Simulation summary

transition-state theory with Eckart tunneling on CCSD(T)//ωB97X-D3(BJ) (ωB97X-V for some structures) run on the gas-phase ligand exchange ReCl5 + BH3 → ReHCl4 + BH2Cl (remark: not checked against measurements; overstated, as the saddle lies below the reactants; strong spin-orbit coupling is left out; its basis overbinds saddles with such heavy atoms, so the barrier is probably too low) finished: log10(k∞/cm³ molecule⁻¹ s⁻¹) at 100 °C = -11.8, log10(k∞/cm³ molecule⁻¹ s⁻¹) at 200 °C = -11.8, log10(k∞/cm³ molecule⁻¹ s⁻¹) at 300 °C = -11.8, log10(k∞/cm³ molecule⁻¹ s⁻¹) at 400 °C = -11.8
PBE0-D3(BJ)//ωB97X-D3(BJ) run on gas-phase ligand exchange MoO2(acac)2 + AlCl3 → MoO2(acac)Cl + Al(acac)Cl2, acac: acetylacetonate (remark: not checked against measurements; part of the path wasn't followed, so the barrier may be higher) finished: ΔH‡(298 K) from separated reactants on the singlet surface = -94.1 kJ mol⁻¹
HSE06 hybrid DFT run on beta-Si₃N₄, magnesium-silicon pair (MgSi–SiN), charge -2, spin 1/2, on the N site with 3 Si at a mean 1.74 Å, about Cs symmetry, nucleus: Si with 3 N at 1.76 to 1.78 Å and 1 Si at 2.21 Å, 2.21 Å from the atom with the most spin, mean of 2 alike (remark: the isotropic part lacks core polarization) finished: isotropic part of the ²⁹Si hyperfine tensor = 22.1 MHz, ²⁹Si anisotropic hyperfine parameter b (with A∥ = a + 2b) = -2.55 MHz
r²SCAN+rVV10//rev-vdW-DF2 run on bond-breaking step that turns adsorbed Hf(NH₂)I₃ into adsorbed Hf(NH)I₃ plus hydrogen adatom on Hf/N-terminated HfN(100) (remark: the same calculation in rev-vdW-DF2 missed its lab check) finished: activation energy from the adsorbed reactant = 1.38 eV
optB86b-vdW run on van der Waals heterostructure of monolayer MoS₂ on polar monolayer Al₂Se₃ (α-In₂Se₃ structure), (2×2)/(√3×√3)R30° supercell, polar layer strained to match, polarization pointing away from MoS₂ on its octahedral side (remark: not checked against measurements; sensitive to the choice of valence shells) finished: Eb = 19.48 meV/Å^2, vertical distance between the nearest atomic planes of adjacent layers = 3.390 Å
HSE06-D3(BJ) run on OH-terminated amorphous SiO₂ (4.1 OH nm⁻²), band of the O-H stretch of weakly hydrogen-bonded OH bonded to Hf and Si (one mode per cell) at the reacting site before the step (O)2HfCl2* + H2O → (O)2HfCl(OH)* + HCl (earlier: HfCl4 binds at O-H and loses Cl as HCl, then the grafted group loses Cl as HCl to another O-H), 1.5 nm² surface cell (remark: not checked against measurements; one small patch, and a learned potential made the glass) finished: IR intensity per cell from the dynamic dipole normal to the surface = 31 km/mol
r2SCAN meta-GGA run on Ni2Al3 (P-3m1), Zr migration by the vacancy mechanism, on Al's site, paired with a vacancy of Al, rich limits set by the pure elements or spontaneous vacancies, ignoring other compounds (remark: this method missed its lab check; an upper bound; diffusion in real samples may be far faster) finished: activation energy for diffusion including vacancy formation in the nickel-rich limit = 2.75 eV, activation energy for diffusion including vacancy formation in the aluminum-rich limit = 3.81 eV
HSE06 on r²SCAN geometries run on amorphous In-Zn oxide (In:Zn = 1:2), O atom (bonded to 4 Zn at 1.95 to 2.04 Å), defect-free, quenched sample 5 (remark: such values missed their lab check; a learned potential made the glass) finished: ¹⁷O NMR quadrupolar coupling parameter C_Q = 2.92 MHz
r²SCAN on r²SCAN+rVV10 geometries run on amorphous SiOCN with 11% H (modelled as Si40O40N18C10H14), reaction Si-N + HBr → Si-Br + H-N of one molecule with one Si-N bond, lowest found in a search over such bonds (remark: the same calculation in r2SCAN+rVV10 missed its lab check on reaction energies; the glass is a bond-switching model) finished: ΔEr with respect to the isolated gas molecule and the empty glass host (exothermic if < 0) = -0.64 eV
r2SCAN meta-GGA run on amorphous indium-gallium oxide (2:1 In:Ga), In atom (with a share of the trapped electrons; neighbours O at 2.17, 2.17, 2.24, 2.27 and 2.33 Å; H at 2.38 Å; nearest metal In at 3.09 Å; 1.96 Å from the defect) at an O vacancy holding one H (charge -1; as H on metal; the missing O was bonded to 2 In and 2 Ga; nearest metals In at 1.6 Å, In at 2.0 Å, Ga at 2.2 Å, Ga at 3.0 Å and Ga at 3.3 Å) (remark: such values missed their lab check, which had only other elements; a learned potential made the glass; it may ionize in a larger cell; metals trap two of the electrons, and in HSE06 such forms are almost never as stable as charge +1; includes a lasting rearrangement of the glass) finished: ¹¹⁵In nuclear quadrupole coupling constant (C_Q) = 169 MHz, EFG asymmetry parameter η = 0.72
r²SCAN+rVV10 run on amorphous phase of La₂O₃, reaction La-O + CH3OH → La-OCH3 + H-O of one molecule with one La-O bond, a single bond of length 2.37 Å selected for low TS energy, target La bound to 5 O, departing O bound to 4 La at 103°, 112° and 139° from the bond (remark: a learned potential made the glass; other bonds change too; the molecule falls apart with no barrier; the attacked bond doesn't fully break) finished: zero-point contribution to the energy of reaction (referenced to the isolated molecule and pristine glass) = 0.04 eV
optB88-vdW//rev-vdW-DF2 run on Co(CH₂CHCH₂)(CO)₃* dissociation to Co(CH₂CHCH)(CO)₃* and H* on the Co/Si-terminated CoSi(100) surface at a preadsorbed I coverage of 5.1 nm⁻², supercell area of 1.56 nm² (remark: the same calculation in rev-vdW-DF2 missed its lab check on clean surfaces' barriers) finished: activation energy from the adsorbed reactant = 1.93 eV, transition-state energy referenced to the vapor-phase reactant = 1.39 eV
HISS run on ZnO, lead-for-zinc substitution (PbZn), total spin moment of 0 μB in the +2 charge state and 1 μB in the +1 charge state (remark: such values missed their lab check) finished: Franck–Condon shift dFC in charge state +2, from the geometry of charge state +1 = 1.06 eV, electron–phonon coupling strength (Huang–Rhys factor) in charge state +2, from the geometry of charge state +1 = 19, effective phonon frequency ħΩ for charge state +2 in the +2/+1 configuration coordinate diagram = 54 meV, Franck–Condon shift dFC in charge state +1, from the geometry of charge state +2 = 0.99 eV, electron–phonon coupling strength (Huang–Rhys factor) in charge state +1, from the geometry of charge state +2 = 20, effective phonon frequency ħΩ for charge state +1 in the +2/+1 configuration coordinate diagram = 47 meV
r²SCAN on HSE06 geometries run on cubic Y₂O₃, fluorine-nitrogen pair (FO–NO), charge +1, spin 1/2, about C1 symmetry, nucleus: O with 4 Y at 2.25 to 2.36 Å, 2.99 Å from the atom with the most spin (remark: in a test radical the isotropic part was over 25% off the all-electron value) finished: isotropic ¹⁷O HFCC = -3.62 MHz, electron–nuclear dipolar coupling constant T for ¹⁷O (A∥ = A_iso + 2T) = -2.97 MHz
rev-vdW-DF2 run on clean Si(001)-2×1, band of the antisymmetric Ge-H stretch of GeH2 bonded to Ge (mixed with the antisymmetric Ge-H stretch of GeH2 bonded to two Ge; one mode per cell) at the reacting site after the step Ge2H6(g) → Ge2H5* + H* (at the two atoms of one dimer (bare Ge and bare Ge)), 2.4 nm² cell (remark: the product may have lower forms) finished: mean bond length ⟨r⟩ of the stretching bonds = 1.545 Å
r2SCAN meta-GGA run on anatase TiO₂ (I4₁/amd), aluminum-nitrogen pair (AlTi–NO), charge +4, C1 symmetry, local vibrational mode: the 4th highest of 4, mostly of atoms other than the defect's N and Al (remark: its lab check passed, but had no case like this; the structure may be metastable in r2SCAN; may lie within the host's longitudinal optical band) finished: harmonic frequency ω = 897 cm-1
r2SCAN meta-GGA run on HfC (Fm3̄m), ruthenium-for-carbon substitution (RuC), chemical potentials bounded by the elemental phases or spontaneous vacancy formation, competing compounds not considered (remark: not checked against measurements) finished: solution energy of Ru under Hf-rich conditions, relative to bulk Ru = 5.53 eV, solution energy of Ru under C-rich conditions, relative to bulk Ru = 6.98 eV
HSE06 hybrid DFT run on La on Si's site with added H near the interface of nitrided SiO2 on the polar faces of 4H-SiC, 2.9 Å into the 4H-SiC from interface 1, the Si face, (0001), of 4H-SiC against nitrided SiO2 (remark: one site in one model; a broken-symmetry spin state; not checked against measurements) finished: detachment energy of hydrogen as a free atom, with the charge state staying at +2 = 2.00 eV
G0W0@ωB97X-D3(BJ)//ωB97X-D3(BJ) run on gaseous TaCl4(dmae), name: tetrachloro(2-dimethylaminoethoxo)tantalum (remark: not checked against measurements) finished: binding energy of occupied level 25, counted from the highest, with levels of like energy grouped = 24.1 eV, binding energy of occupied level 26, counted from the highest, with levels of like energy grouped = 24.4 eV, binding energy of occupied level 27, counted from the highest, with levels of like energy grouped = 24.7 eV, binding energy of occupied level 28, counted from the highest, with levels of like energy grouped = 29.8 eV, binding energy of occupied level 29, counted from the highest, with levels of like energy grouped = 31.4 eV
r²SCAN+rVV10 run on pristine W(110), surface W atom (bonded to 10 W, and to Br of the adsorbate; level with the adsorbate-free surface's top heavy atom; one of 2 alike) beside intact adsorbed HBr, adsorbed at a surface density of 0.88 × 10¹⁴ per cm² (remark: at best metastable, as a reacted form is lower) finished: shortest W–W bond length = 2.70 Å, maximum W–W bond length = 3.19 Å, distance from surface W to the bonded Br atom of the adsorbate = 2.78 Å
r²SCAN+rVV10 run on rhodium (100) surface, bare before adsorption, with 3.5 × 10¹⁴ I atoms/cm² adsorbed, reaction I(g) → I(surface), 1.15 nm² supercell (remark: this method missed its lab check; its electronic state is in doubt; r2SCAN+rVV10's magnetism here may be an artefact) finished: mean energy of reaction for building up this coverage from zero = -4.05 eV
r²SCAN+rVV10 + harmonic transition-state theory on rescaled rev-vdW-DF2 geometries and vibrations run on inward diffusion of F at the Al-terminated NiAl(100) surface, 1.5 F atoms/nm², from its most stable site on the surface to that up to 2.15 Å deep (remark: not checked against measurements) finished: log₁₀[k(200 °C)/s⁻¹] = -41.8, log₁₀[k(300 °C)/s⁻¹] = -32.4, log₁₀[k(400 °C)/s⁻¹] = -25.8
HSE06 ΔSCF on r²SCAN geometries run on MgO, sodium-scandium pair (NaMg–ScMg), charge 0, atom: Na with 6 O at 2.19 to 2.24 Å, part of the defect (remark: such values missed their lab check, which had only other elements) finished: ΔEB(Na 1s) relative to Na_Mg (q = -1) = 0.51 eV
rev-vdW-DF2 run on one Nb solute atom at a substitutional site 4.0 Å under the FM Co(0001) surface finished: Nb height above the topmost atoms of the clean surface = -3.94 Å, displacement Δr of Nb from its nominal lattice site = 0.02 Å, Nb–Co NN distance = 2.51 Å, Bader charge of the niobium atom = 1.04 e, magnetic moment change of the slab = -5.1 Bohr magnetons, maximum relaxation distance of any host atom = 0.11 Å
PBEsol on HSE06 geometries run on diamond-cubic Ge (Fd-3m), Au on Ge's site, at the measured lattice, charge 0, spin 1/2, about Cs symmetry, nucleus: Ge with 4 Ge at 2.44 to 2.45 Å, 2.44 Å from the atom with the most spin, mean of 2 alike (remark: sensitive to the k-mesh; rough, as it's sensitive to the k-mesh; the isotropic part lacks core polarization) finished: a_iso(⁷³Ge) = -6.76 MHz, ⁷³Ge axial hyperfine parameter b (defined by A∥ = a + 2b) = -1.97 MHz
r²SCAN on HSE06 geometries run on beta-Ga2O3 (C2/m), Al on Ga's site next to Mg on Ga's site, charge 0, spin 1/2, on the Ga site with 6 O at a mean 2.00 Å and the Ga site with 6 O at a mean 2.00 Å, about C1 symmetry, nucleus: Mg with 6 O at 1.97 to 2.17 Å, part of the defect, 2.17 Å from the atom with the most spin (remark: the isotropic part lacks core polarization) finished: isotropic hyperfine constant a(²⁵Mg) = 1.83 MHz, axial component b of the ²⁵Mg hyperfine tensor (A∥ = A_iso + 2b) = -0.17 MHz
r2SCAN meta-GGA run on extra iridium atom in amorphous SiO₂ with an OH content of one group per six Si atoms, defect charge 0, ensemble average over cells (remark: the glass is a bond-switching model) finished: Bader charge on the iridium (Ir) atom before migration = 0.56 e, total magnetic moment in the initial state of migration = 1 Bohr magnetons, distance between Ir and the closest neighboring atom in the initial configuration for migration = 1.55 Å, deformation energy of the glass, initial site of the hop = 7.37 eV
PBEsol ΔSCF on r²SCAN+rVV10 geometries run on clean, dimerized Si₀.₅Ge₀.₅(100) with p(2x2) dimer buckling, C atom (bonded to 3 C and Ru) of intact adsorbed Ru(EtCp)2, adsorbed at a surface density of 0.82 × 10¹⁴ per cm² (remark: not checked against measurements; one random arrangement of the alloy; partly dissociated, with a bond stretched by over 18%; less sure, as electrons probably drifted into a level that the hole pulls down) finished: core-level C 1s binding-energy shift (relative to C bonded to 3 C and Ru in gaseous Ru(EtCp)2) = -0.06 eV
RPBE ΔSCF on r²SCAN+rVV10 geometries run on clean (100) surface of TiN, F atom (bonded to Ti of the surface; one of 2 alike) of the adsorbed product of the step WF5* → WF4* + F* (earlier: WF6 dissociates at its bond to F), adsorbed at a surface density of 0.86 × 10¹⁴ per cm² (remark: not checked against measurements; the product may have lower forms) finished: ΔBE(F 1s) vs. F bonded to W in WF₆(g) (adsorbate-free surface work function Φ added) = -6.61 eV
PBEsol on HSE06 geometries run on alpha-Al₂O₃, nitrogen-zirconium pair (NO–ZrAl), charge +1, spin 1/2, about C1 symmetry, nucleus: Zr with 5 O at 1.97 to 2.17 Å and 1 N at 2.18 Å, part of the defect, 2.18 Å from the atom with the most spin (remark: the isotropic part is numerically unsure by about 3 MHz; the isotropic part lacks core polarization) finished: ⁹¹Zr isotropic hyperfine coupling constant = -36.7 MHz
GGA-PBEsol run on AlIr (Pm3̄m), N atoms dispersed at random in the lattice interstices, c = 11.8/100 per lattice site, initialized at the position found in a DFT site search (remark: the interstitials may not be on their most stable site; many interstitials left their starting site; not fully relaxed) finished: N(EF) = 0.22 states/(eV atom)
LAK with a full core hole on r²SCAN geometries run on low-density a-InGaZnO₄ model with ρ = 4.75 g·cm⁻³, O atom (neighbours Ga at 1.85 Å (which has 4 O), Zn at 1.94 Å (4 O), Zn at 2.00 Å (4 O)), quenched configuration 5, free of defects, after an energy-lowering rearrangement, broadening width 1 eV, measured ZnO peak used as the energy calibration standard (remark: not checked against measurements; a learned potential made the glass) finished: X-ray absorption cross-section σ at O K-edge peak 1 of 3 = 1.06 Mb, O K-edge XAS intensity at the top of peak 2 of 3 (as a cross section) = 0.81 Mb, peak absorption cross section σ_peak at the oxygen K edge (3rd peak out of 3) = 0.45 Mb